{"formula": "a-InGaZnO4 at a low density of 5.24 g/cm³", "case": "H atom (neighbours Ga at 1.56 Å (which has 3 O); nearest O at 2.81 and 2.81 Å) at interstitial H (charge -1; as H on metal; nearest metals Ga at 1.6 Å, Zn at 3.1 Å, Zn at 3.2 Å, Ga at 3.2 Å and Zn at 3.3 Å)", "xc": "LAK on r2SCAN geometries", "remark": "such values missed their lab check, which had only other elements; a learned potential made the glass; usually not the lowest form at this charge", "²H NMR quadrupolar coupling parameter C_Q [MHz]": 0.078, "EFG tensor asymmetry": 0.03}
{"formula": "amorphous multicomponent oxide with In, Ga and Zn cations in a mole ratio of 1:3:2", "case": "H atom (neighbours Ga at 1.69 Å (which has 4 O), Zn at 1.85 Å (4 O), Zn at 1.87 Å (5 O); nearest O at 2.23 and 2.33 Å) at an O vacancy holding one H (charge -1; as H on metal; the missing O was bonded to 1 Ga and 3 Zn; nearest metals Ga at 1.6 Å, Zn at 1.6 Å, Ga at 2.0 Å, Ga at 3.2 Å and Ga at 3.3 Å)", "xc": "HSE06 on r2SCAN geometries", "remark": "such values missed their lab check, which had only other elements; a learned potential made the glass; it may ionize in a larger cell; metals trap two of the electrons, and in HSE06 such forms are almost never as stable as charge +1", "²H NMR quadrupolar coupling parameter C_Q [MHz]": -0.041, "EFG tensor asymmetry": 0.52}
{"formula": "a-InGaO (In:Ga = 1:1)", "case": "H atom (of a hydroxyl; nearest O at 0.983 and 1.80 Å; its O has Ga at 1.95 Å (which has 5 O), In at 2.37 Å (4 O), In at 2.39 Å (6 O)) at interstitial H (charge -1; as a hydroxyl; nearest metals Ga at 2.5 Å, In at 2.7 Å, Ga at 2.8 Å, In at 3.1 Å and Ga at 3.3 Å)", "xc": "LAK on r2SCAN geometries", "remark": "such values missed their lab check, which had only other elements; a learned potential made the glass; it may ionize in a larger cell; metals trap two of the electrons, and in HSE06 such forms are almost never as stable as charge +1; includes a lasting rearrangement of the glass", "²H NMR quadrupolar coupling parameter C_Q [MHz]": 0.239, "EFG tensor asymmetry": 0.03}
{"formula": "amorphous multicomponent oxide with In, Ga and Zn cations in a mole ratio of 2:2:1", "case": "H atom (neighbours Ga at 1.63 Å (which has 4 O), In at 1.91 Å (5 O); nearest O at 2.32 and 2.42 Å) at interstitial H (charge -1; as H on metal; nearest metals Ga at 1.6 Å, In at 1.9 Å, Ga at 2.7 Å, Zn at 3.1 Å and Ga at 3.2 Å)", "xc": "r2SCAN", "remark": "such values missed their lab check, which had only other elements; a learned potential made the glass; usually not the lowest form at this charge", "²H NMR quadrupolar coupling parameter C_Q [MHz]": 0.086, "EFG tensor asymmetry": 0.08}
{"formula": "a-InZnO (In:Zn = 1:2)", "case": "H atom (of a hydroxyl; nearest O at 1.004 and 1.64 Å; its O has Zn at 2.04 Å (which has 4 O), In at 2.17 Å (4 O), In at 2.35 Å (6 O)) at an O vacancy holding two H (charge +2; as one H on metal and a hydroxyl; the missing O was bonded to 2 In and 2 Zn; nearest metals Zn at 2.0 Å, In at 2.1 Å, In at 2.6 Å, Zn at 3.0 Å and Zn at 3.0 Å)", "xc": "LAK on r2SCAN geometries", "remark": "such values missed their lab check, which had only other elements; a learned potential made the glass", "²H NMR quadrupolar coupling parameter C_Q [MHz]": 0.185, "EFG tensor asymmetry": 0.05}
{"formula": "a-InZnO (In:Zn = 1:1)", "case": "H atom (neighbours Zn at 1.73 Å (which has 3 O), In at 2.14 Å (5 O), In at 2.23 Å (5 O); nearest O at 2.67 and 2.71 Å) at an O vacancy holding one H (charge +1; as H on metal; the missing O was bonded to 3 In and 1 Zn; nearest metals Zn at 2.0 Å, In at 2.2 Å, In at 2.2 Å, In at 2.7 Å and Zn at 3.3 Å)", "xc": "HSE06 on r2SCAN geometries", "remark": "such values missed their lab check, which had only other elements; a learned potential made the glass", "²H NMR quadrupolar coupling parameter C_Q [MHz]": 0.035, "EFG tensor asymmetry": 0.58}
{"formula": "a-InZnO (In:Zn = 1:3)", "case": "H atom (of a hydroxyl; nearest O at 1.014 and 1.49 Å; its O has Zn at 1.97 Å (which has 4 O), Zn at 1.99 Å (5 O), Zn at 2.02 Å (3 O)) at interstitial H (charge -1; as a hydroxyl; nearest metals Zn at 2.2 Å, Zn at 2.3 Å, Zn at 2.4 Å, Zn at 2.6 Å and In at 2.8 Å)", "xc": "HSE06 on r2SCAN geometries", "remark": "such values missed their lab check, which had only other elements; a learned potential made the glass; it may ionize in a larger cell; metals trap two of the electrons, and in HSE06 such forms are almost never as stable as charge +1", "²H NMR quadrupolar coupling parameter C_Q [MHz]": 0.161, "EFG tensor asymmetry": 0.06}
{"formula": "amorphous multicomponent oxide with In, Ga and Zn cations in a mole ratio of 3:1:1", "case": "H atom (of a hydroxyl; nearest O at 0.972 and 2.05 Å; its O has In at 2.20 Å (which has 5 O), In at 2.26 Å (5 O), In at 2.36 Å (4 O)) at an O vacancy holding two H (charge +2; as one H on metal and a hydroxyl; the missing O was bonded to 2 In and 2 Zn; nearest metals In at 2.0 Å, Zn at 2.2 Å, In at 2.4 Å, Zn at 2.7 Å and Zn at 3.1 Å)", "xc": "HSE06 on r2SCAN geometries", "remark": "such values missed their lab check, which had only other elements; a learned potential made the glass", "²H NMR quadrupolar coupling parameter C_Q [MHz]": 0.278, "EFG tensor asymmetry": 0.03}
{"formula": "amorphous multicomponent oxide with In, Ga and Zn cations in a mole ratio of 4:2:3", "case": "H atom (neighbours Ga at 1.73 Å (which has 4 O), In at 1.97 Å (5 O); nearest O at 2.65 and 2.66 Å) at an O vacancy holding one H (charge +1; as H on metal; the missing O was bonded to 2 In and 1 Ga; nearest metals Ga at 1.7 Å, In at 2.2 Å, In at 2.3 Å, Zn at 2.7 Å and Zn at 3.5 Å)", "xc": "LAK on r2SCAN geometries", "remark": "such values missed their lab check, which had only other elements; a learned potential made the glass", "²H NMR quadrupolar coupling parameter C_Q [MHz]": 0.057, "EFG tensor asymmetry": 0.33}
{"formula": "amorphous multicomponent oxide with In, Ga and Zn cations in a mole ratio of 10:1:1", "case": "H atom (neighbours In at 1.97 Å (which has 4 O), In at 2.01 Å (5 O); nearest O at 2.77 and 2.91 Å) at an O vacancy holding one H (charge -1; as H on metal; the missing O was bonded to 3 In; nearest metals In at 2.1 Å, In at 2.2 Å, In at 2.4 Å, Ga at 2.9 Å and In at 3.5 Å)", "xc": "LAK on r2SCAN geometries", "remark": "such values missed their lab check, which had only other elements; a learned potential made the glass; it may ionize in a larger cell; metals trap two of the electrons, and in HSE06 such forms are almost never as stable as charge +1; includes a lasting rearrangement of the glass", "²H NMR quadrupolar coupling parameter C_Q [MHz]": 0.043, "EFG tensor asymmetry": 0.37}
{"formula": "a-InGaO (In:Ga = 1:5)", "case": "H atom (of a hydroxyl; nearest O at 0.997 and 1.67 Å; its O has Ga at 1.90 Å (which has 4 O), Ga at 1.93 Å (5 O)) at an O vacancy holding two H (charge +2; as one H on metal and a hydroxyl; the missing O was bonded to 1 In and 3 Ga; nearest metals Ga at 1.9 Å, Ga at 2.2 Å, Ga at 2.3 Å, In at 2.5 Å and Ga at 3.6 Å)", "xc": "r2SCAN", "remark": "such values missed their lab check, which had only other elements; a learned potential made the glass", "²H NMR quadrupolar coupling parameter C_Q [MHz]": 0.198, "EFG tensor asymmetry": 0.09}
{"formula": "amorphous multicomponent oxide with In, Ga and Zn cations in a mole ratio of 1:1:4", "case": "H atom (neighbours Ga at 1.65 Å (which has 3 O), Zn at 1.72 Å (3 O); nearest O at 2.79 and 2.80 Å) at an O vacancy holding one H (charge -1; as H on metal; the missing O was bonded to 2 Ga and 1 Zn; nearest metals Ga at 1.8 Å, Zn at 1.9 Å, Ga at 2.7 Å, Ga at 3.1 Å and Ga at 3.4 Å)", "xc": "LAK on r2SCAN geometries", "remark": "such values missed their lab check, which had only other elements; a learned potential made the glass; it may ionize in a larger cell; metals trap two of the electrons, and in HSE06 such forms are almost never as stable as charge +1", "²H NMR quadrupolar coupling parameter C_Q [MHz]": 0.085, "EFG tensor asymmetry": 0.18}
{"formula": "amorphous multicomponent oxide with In, Ga and Zn cations in a mole ratio of 2:1:2", "case": "H atom (of a hydroxyl; nearest O at 0.984 and 2.00 Å; its O has Zn at 2.04 Å (which has 4 O), In at 2.23 Å (5 O), In at 2.41 Å (4 O)) at interstitial H (charge -1; as a hydroxyl; nearest metals Zn at 2.6 Å, In at 2.7 Å, In at 2.7 Å, Zn at 2.9 Å and In at 2.9 Å)", "xc": "r2SCAN", "remark": "such values missed their lab check, which had only other elements; a learned potential made the glass; it may ionize in a larger cell; metals trap two of the electrons, and in HSE06 such forms are almost never as stable as charge +1", "²H NMR quadrupolar coupling parameter C_Q [MHz]": 0.246, "EFG tensor asymmetry": 0.03}
{"formula": "amorphous multicomponent oxide with In, Ga and Zn cations in a mole ratio of 5:1:6", "case": "H atom (of a hydroxyl; nearest O at 0.998 and 1.63 Å; its O has Zn at 2.15 Å (which has 5 O), Zn at 2.20 Å (5 O), In at 2.25 Å (5 O), In at 2.61 Å (6 O)) at interstitial H (charge -1; as a hydroxyl; nearest metals Zn at 2.3 Å, Zn at 2.3 Å, Zn at 2.5 Å, In at 2.6 Å and Ga at 2.7 Å)", "xc": "LAK on r2SCAN geometries", "remark": "such values missed their lab check, which had only other elements; a learned potential made the glass; it may ionize in a larger cell; metals trap two of the electrons, and in HSE06 such forms are almost never as stable as charge +1; includes a lasting rearrangement of the glass", "²H NMR quadrupolar coupling parameter C_Q [MHz]": 0.197, "EFG tensor asymmetry": 0.08}
{"formula": "amorphous multicomponent oxide with In, Ga and Zn cations in a mole ratio of 1:3:6", "case": "H atom (neighbours Zn at 1.67 Å (which has 3 O), Zn at 1.74 Å (3 O); nearest O at 2.83 and 2.88 Å) at an O vacancy holding one H (charge +1; as H on metal; the missing O was bonded to 1 Ga and 3 Zn; nearest metals Zn at 1.8 Å, Zn at 1.9 Å, Zn at 2.3 Å, Ga at 2.8 Å and Zn at 3.3 Å)", "xc": "LAK on r2SCAN geometries", "remark": "such values missed their lab check, which had only other elements; a learned potential made the glass", "²H NMR quadrupolar coupling parameter C_Q [MHz]": 0.049, "EFG tensor asymmetry": 0.69}
{"formula": "amorphous multicomponent oxide with In, Ga and Zn cations in a mole ratio of 2:1:1", "case": "H atom (neighbours In at 1.88 Å (which has 4 O), In at 2.26 Å (5 O); nearest O at 2.74 and 2.85 Å) at an O vacancy holding two H (charge +2; as one H on metal and a hydroxyl; the missing O was bonded to 4 In; nearest metals In at 2.0 Å, In at 2.3 Å, In at 2.4 Å, In at 2.7 Å and In at 3.6 Å)", "xc": "r2SCAN", "remark": "such values missed their lab check, which had only other elements; a learned potential made the glass", "²H NMR quadrupolar coupling parameter C_Q [MHz]": 0.040, "EFG tensor asymmetry": 0.36}